Calculated properties

Compound, System, Method, Remark, ΔEr averaged over coverage from 0 to this value [eV], Mean energy change of the reaction on going from 0.8 nm⁻² to this coverage [eV]
"HCl-covered Ge(111):H (one H atop each top-layer Ge atom, 1.6 adsorbed HCl per nm²)", "reaction HCl(g) → HCl(surface, split or whole), 1.25 nm^2 surface supercell", RPBE//r2SCAN+rVV10, "r2SCAN+rVV10 missed its lab check on metals; a rebuilt layer, which a real surface needn't reach", 0.08, -0.10